Calculated properties

Crystal; System; Functional; Remark; Result
the aqueous cleavage of the Si-N bond of SiF3-N(CH3)SiH3 (a cluster model of SiCN) by F⁻; 3 further explicit waters, etchant at 1 mol/L, associative path; ωB97M-V/C-PCM//B3LYP-D4; "this method missed its lab check; the change with temperature is unreliable; ωB97M-V's Si-N barriers are far below those from measured etch rates"; log10 k (Eyring, per bond, k in s⁻¹, 80 °C, 1 M etchant) 5.6
cleavage of the Si–O bond by aqueous HF₂⁻ in the Si(OH)₂F-OSi(OH)₃ cluster model of SiO₂; 1 M etchant, 6 more waters treated explicitly, associative channel; LC-ωPBE-D3(BJ)/SMD//B3LYP-D4; "this method missed its lab check; the change with temperature is unreliable"; log10 k (Eyring, per bond, k in s⁻¹, 80 °C, 1 M etchant) 6.0
aqueous cleavage of the Si-Si bond of SiF-Si at a corner of a ten-atom cage cut from silicon and capped with H, as on a (111) face (a cluster model of silicon) by water (helped by NH3); 1 M etchant, 3 more waters treated explicitly, associative channel; ωB97M-V/C-PCM//B3LYP-D4; "this method missed its lab check; the change with temperature is unreliable"; log10 k (Eyring, per bond, k in s⁻¹, 80 °C, 1 M etchant) 3.2
the aqueous cleavage of the Si-O bond of Si(OH)2F-OH by F⁻ with NH4⁺; 3 further explicit waters, etchant at 1 mol/L, its parts already together, associative path; DLPNO-CCSD(T)/CBS//B3LYP-D4 plus ωB97M-V/SMD solvation; "this method missed its lab check; the change with temperature is unreliable"; log10(k_Eyring/s⁻¹) per bond at 80 °C with 1 mol/L pre-associated etchant 4.0
Si-O hydrolysis step in acidic wet etching of SiO₂ (modeled by the Si(OSiH₃)F₂-OSiH₃ cluster) with aqueous H₃O⁺; 1 M etchant, 6 more waters treated explicitly, associative channel; r2SCAN-D4/SMD//B3LYP-D4; "this method missed its lab check; the change with temperature is unreliable; probably too high, as the hydronium must stay beside the bond"; "log10 k (Eyring, per bond, k in s⁻¹, 80 °C, 1 M etchant) 2.8; log10 k (Eyring, per bond, k in s⁻¹, 160 °C, 1 M etchant) 2.7"
the aqueous cleavage of the In-N bond of In(OH)2(H2O)-NHIn(OH)2(H2O) (a cluster model of InN) by F⁻; 3 further explicit waters, etchant at 1 mol/L, a path on which the metal first binds the new group; LC-ωPBE-D3(BJ)/SMD//B3LYP-D4; "this method missed its lab check; the change with temperature is unreliable; the metal has fewer neighbors than in many solids, so may react far more easily than its film; the metal may hold too few waters; ωB97M-V's barriers on metals are below measured ones; forms with a further bridge, which can be much lower, were left out"; log10 k (Eyring, per bond, k in s⁻¹, 80 °C, 1 M etchant) 3.1
hydrolytic Nb–N bond scission by H2O in aqueous solution (oxidised niobium nitride surface modelled as a NbO(OH)₂-NHNbO(OH)₂ cluster); pure-water hydrolysis, 3 explicit water molecules added; PBE0-D3(BJ)/SMD//B3LYP-D4; "this method missed its lab check; the change with temperature is unreliable; the metal has fewer neighbors than in many solids, so may react far more easily than its film; the metal may hold too few waters; ωB97M-V's barriers on metals are below measured ones; forms with a further bridge, which can be much lower, were left out"; "log₁₀(k_TST/s⁻¹) per bond (pure H₂O, 80 °C) 9.1; log₁₀(k_TST/s⁻¹) per bond (pure H₂O, 160 °C) 9.9"
aqueous reaction of H₃PO₄ with Si(OH)₃–NH₂ (a molecular model of silicon nitride) to cleave the Si–N linkage; no extra explicit H2O, [etchant] = 1 M, associative mechanism; LC-ωPBE-D3(BJ)/SMD//B3LYP-D4; "this method missed its lab check; the change with temperature is unreliable; ωB97M-V's Si-N barriers are far below those from measured etch rates"; "log10 k (Eyring, per bond, k in s⁻¹, 80 °C, 1 M etchant) 8.9; log10 k (Eyring, per bond, k in s⁻¹, 160 °C, 1 M etchant) 10.0"
aqueous cleavage of the Ge-Ge bond of Ge(OGeH3)(GeH3)2-GeH3 (a cluster model of germanium under its native oxide) by HF; direct reaction in 1 M etchant without forming an adduct, 3 extra explicit solvent waters; ωB97M-V/C-PCM//B3LYP-D4; "this method missed its lab check; the change with temperature is unreliable; ωB97M-V's barriers for Ge and SiGe are far above those from measured etch rates"; log10 k (Eyring, per bond, k in s⁻¹, 80 °C, 1 M etchant) -12.3
Si–Si bond-breaking reaction between OH⁻ and Si(OH)₃-Si(SiH₃)(GeH₃)₂, a cluster model for SiGe, in water; 1 M etchant, 3 more waters treated explicitly, associative channel; PBE0-D3(BJ)/SMD//B3LYP-D4; "this method missed its lab check; the change with temperature is unreliable"; log10 k (Eyring, per bond, k in s⁻¹, 80 °C, 1 M etchant) 3.6
the aqueous cleavage of the Si-N bond of Si(NHSiH3)(NH2)2-NHSiH3 (a cluster model of silicon nitride) by H2F3⁻; 3 further explicit waters, etchant at 1 mol/L, associative path; r2SCAN-D4/SMD//B3LYP-D4; "this method missed its lab check; the change with temperature is unreliable; probably overstates the barrier, as another protonated group would leave first; ωB97M-V's Si-N barriers are far below those from measured etch rates"; log10 k (Eyring, per bond, k in s⁻¹, 80 °C, 1 M etchant) 6.2
Cd–S bond cleavage in Cd(OH)(H₂O)₂-SH (a cluster model of CdS) by HF in aqueous solution; 3 additional explicit water molecules, 1 M etchant, pathway in which the metal first binds the incoming group; LC-ωPBE-D3(BJ)/SMD//B3LYP-D4; "this method missed its lab check; the change with temperature is unreliable; the metal has fewer neighbors than in many solids, so may react far more easily than its film; the metal may hold too few waters; ωB97M-V's barriers on metals are below measured ones"; log10 k (Eyring, per bond, k in s⁻¹, 80 °C, 1 M etchant) 3.2
aqueous cleavage of the Si-O bond of Si(OSi(OH)3)F2-OSi(OH)3 (a cluster model of SiO2) by water (helped by H3PO4); 1 M etchant, 3 more waters treated explicitly, associative channel; r2SCAN-D4/SMD//B3LYP-D4; "this method missed its lab check; the change with temperature is unreliable"; "log10 k (Eyring, per bond, k in s⁻¹, 80 °C, 1 M etchant) 5.1; log10 k (Eyring, per bond, k in s⁻¹, 160 °C, 1 M etchant) 4.4"
aqueous cleavage of the Si-Ge bond of SiH-Ge at a corner of a ten-atom cage cut from silicon and capped with H, as on a (111) face, with Si elsewhere (a cluster model of SiGe) by HF2⁻; 1 M etchant, 3 more waters treated explicitly, associative channel; r2SCAN-D4/SMD//B3LYP-D4; "this method missed its lab check; the change with temperature is unreliable; rough, as its top isn't a saddle; ωB97M-V's barriers for Ge and SiGe are far above those from measured etch rates"; log10 k (Eyring, per bond, k in s⁻¹, 80 °C, 1 M etchant) -2.6
Si-Si scission of Si(OH)₃-SiH₂PH₂ by OH⁻, aqueous phase, P:Si cluster model; 1 M etchant, 3 more waters treated explicitly, associative channel; LC-ωPBE-D3(BJ)/SMD//B3LYP-D4; "this method missed its lab check; the change with temperature is unreliable"; log10 k (Eyring, per bond, k in s⁻¹, 80 °C, 1 M etchant) 4.4
oxidation of the Al–As bond in the AlAs cluster model Al(OH)₂(H₂O)-AsH₂ by Br₂ in aqueous solution; multistep oxidation in 1 M etchant with 3 extra explicit solvent waters; r2SCAN-D4/SMD//B3LYP-D4; "this method missed its lab check; the change with temperature is unreliable; rough, as its top isn't a saddle; the metal has fewer neighbors than in many solids, so may react far more easily than its film; the metal may hold too few waters; ωB97M-V's barriers on metals are below measured ones"; log10 k (Eyring, per bond, k in s⁻¹, 80 °C, 1 M etchant) 11.0
aqueous oxidation of the Ge-Ge bond of GeH3-GeH3 (a cluster model of germanium) by H2O2; oxidation in a single elementary step, 1 molar etchant, 3 more waters included explicitly; PBE0-D3(BJ)/SMD//B3LYP-D4; "this method missed its lab check; another saddle is lower in this method; ωB97M-V's barriers for Ge and SiGe are far above those from measured etch rates"; log10 k (Eyring, per bond, k in s⁻¹, 25 °C, 1 M etchant) -15.6
the aqueous oxidation of the Si-Si bond of SiH2(SiH3)-SiH3 (a cluster model of silicon) by H2O2; 4 further explicit waters, etchant at 1 mol/L, multistep oxidation; LC-ωPBE-D3(BJ)/SMD//B3LYP-D4; "this method missed its lab check; the change with temperature is unreliable"; log10 k (Eyring, per bond, k in s⁻¹, 80 °C, 1 M etchant) -8.5
aqueous-phase oxidation of Si(OH)F₂-CH₂SiH₃ at its Si-C bond by ethaneperoxoic acid (cluster model of either SiC or SiCO); multistep oxidation in 1 M etchant with 3 extra explicit solvent waters; ωB97M-V/C-PCM//B3LYP-D4; "this method missed its lab check; the change with temperature is unreliable; probably too high, as this functional overestimates saddles with a long O-O bond"; log10 k (Eyring, per bond, k in s⁻¹, 80 °C, 1 M etchant) -8.1
oxidation by aqueous H₂O₂ of the Si–Si bond in silicon modeled as a SiH(SiH₃)₂–SiH₃ cluster; multistep oxidation in 1 M etchant with 2 extra explicit solvent waters; ωB97M-V/C-PCM//B3LYP-D4; "this method missed its lab check; the change with temperature is unreliable"; log10 k (Eyring, per bond, k in s⁻¹, 80 °C, 1 M etchant) -9.3
the aqueous cleavage of the Ge-Si bond of Ge(SiH3)(OH)2-SiH3 (a cluster model of SiGe) by HF; 1 further explicit water, etchant at 1 mol/L, direct path with no adduct; LC-ωPBE-D3(BJ)/SMD//B3LYP-D4; "this method missed its lab check; the change with temperature is unreliable; ωB97M-V's barriers for Ge and SiGe are far above those from measured etch rates"; log10 k (Eyring, per bond, k in s⁻¹, 80 °C, 1 M etchant) -17.7
aqueous oxidation of the Si-B bond of SiH2(OH)-BH3⁻ (a cluster model of boron-doped silicon) by H2O2 with F⁻; concerted oxidation pathway, 3 extra explicit waters, 1 mol L⁻¹ pre-associated etchant; DLPNO-CCSD(T)/CBS//B3LYP-D4 plus ωB97M-V/SMD solvation; "this method missed its lab check; the change with temperature is unreliable; continuum solvation is poor at so high a charge"; log10(k_Eyring/s⁻¹) per bond at 80 °C with 1 mol/L pre-associated etchant -8.3
aqueous cleavage of the Si-O bond of SiF-O at a bridgehead of the cage Si(OSiH2O)3SiH (a cluster model of SiO2) by HF with H3O⁺; 3 additional explicit water molecules, 1 M preassociated etchant, associative pathway; PBE0-D3(BJ)/SMD//B3LYP-D4; "this method missed its lab check; the change with temperature is unreliable"; log10(k_Eyring/s⁻¹) per bond at 80 °C with 1 mol/L pre-associated etchant 0.4
water attack on the Ge-H bond of the Ge(SiH₃)₃-H cluster (model for SiGe), aided by H₃PO₄, in aqueous solution; direct reaction in 1 M etchant without forming an adduct, 3 extra explicit solvent waters; LC-ωPBE-D3(BJ)/SMD//B3LYP-D4; "this method missed its lab check; the change with temperature is unreliable; ωB97M-V's barriers for Ge and SiGe are far above those from measured etch rates"; "log10 k (Eyring, per bond, k in s⁻¹, 80 °C, 1 M etchant) -11.2; log10 k (Eyring, per bond, k in s⁻¹, 160 °C, 1 M etchant) -8.5"
the aqueous cleavage of the W-N bond of WO2(OH)-NHWO2OH (a cluster model of the oxidised surface of a nitride of W) by HF2⁻; 3 further explicit waters, etchant at 1 mol/L, a path on which the metal first binds the new group; LC-ωPBE-D3(BJ)/SMD//B3LYP-D4; "this method missed its lab check; the change with temperature is unreliable; the metal has fewer neighbors than in many solids, so may react far more easily than its film; the metal may hold too few waters; ωB97M-V's barriers on metals are below measured ones; forms with a further bridge, which can be much lower, were left out"; log10 k (Eyring, per bond, k in s⁻¹, 80 °C, 1 M etchant) 7.8
the aqueous cleavage of the Si-O bond of Si(OH)3-OSi(OH)3 (a cluster model of SiO2) by HF; 1 further explicit water, etchant at 1 mol/L, associative path; PBE0-D3(BJ)/SMD//B3LYP-D4; "this method missed its lab check; the change with temperature is unreliable"; log10 k (Eyring, per bond, k in s⁻¹, 80 °C, 1 M etchant) 1.3
breaking of the Si-O bond of Si(NH₂)₂(OH)-OSiH₃ by HF together with H₃PO₄ in water (silicon oxynitride cluster model); 3 additional explicit water molecules, 1 M preassociated etchant, associative pathway; ωB97M-V/C-PCM//B3LYP-D4; "this method missed its lab check; the change with temperature is unreliable; probably overstates the barrier, as another protonated group would leave first"; "log10(k_Eyring/s⁻¹) per bond at 80 °C with 1 mol/L pre-associated etchant 2.5; log10(k_Eyring/s⁻¹) per bond at 160 °C with 1 mol/L pre-associated etchant 4.3"
F⁻-mediated splitting of WO₂(OH)-OWO₂OH (WO₃ model cluster) at its W–O bond under aqueous conditions; 4 additional explicit water molecules, 1 M etchant, pathway in which the metal first binds the incoming group; r2SCAN-D4/SMD//B3LYP-D4; "this method missed its lab check; the change with temperature is unreliable; the metal has fewer neighbors than in many solids, so may react far more easily than its film; the metal may hold too few waters; ωB97M-V's barriers on metals are below measured ones; forms with a further bridge, which can be much lower, were left out"; log10 k (Eyring, per bond, k in s⁻¹, 80 °C, 1 M etchant) 7.0
aqueous-phase B–O bond scission by H2O in the B(OH)₂–OSi(OH)₃ cluster model of borosilicate glass; no further explicit waters, etchant at 1 mol/L, direct path with no adduct; LC-ωPBE-D3(BJ)/SMD//B3LYP-D4; "this method missed its lab check; the change with temperature is unreliable"; "log₁₀(k_TST/s⁻¹) per bond (pure H₂O, 80 °C) -9.3; log₁₀(k_TST/s⁻¹) per bond (pure H₂O, 160 °C) -6.2"
the aqueous cleavage of the Si-H bond of SiH2(SiH3)-H (a cluster model of silicon) by HF with H3O⁺; 3 further explicit waters, etchant at 1 mol/L, its parts already together, direct path with no adduct; DLPNO-CCSD(T)/CBS//B3LYP-D4 plus ωB97M-V/SMD solvation; "this method missed its lab check; the change with temperature is unreliable"; log10(k_Eyring/s⁻¹) per bond at 80 °C with 1 mol/L pre-associated etchant -4.6
cleavage of the Sc–O bond by aqueous HF₂⁻ in the Sc(OH)₂(H₂O)-OSc(OH)₂(H₂O) cluster model of Sc₂O₃; 3 additional explicit water molecules, 1 M etchant, pathway in which the metal first binds the incoming group; r2SCAN-D4/SMD//B3LYP-D4; "this method missed its lab check; the change with temperature is unreliable; the metal has fewer neighbors than in many solids, so may react far more easily than its film; the metal may hold too few waters; ωB97M-V's barriers on metals are below measured ones; forms with a further bridge, which can be much lower, were left out"; log10 k (Eyring, per bond, k in s⁻¹, 80 °C, 1 M etchant) 5.2
the aqueous cleavage of the Si-N bond of SiF3-N(SiH3)2 (a cluster model of silicon nitride) by HF2⁻; 2 further explicit waters, etchant at 1 mol/L, associative path; LC-ωPBE-D3(BJ)/SMD//B3LYP-D4; "this method missed its lab check; the change with temperature is unreliable; ωB97M-V's Si-N barriers are far below those from measured etch rates"; log10 k (Eyring, per bond, k in s⁻¹, 80 °C, 1 M etchant) 6.9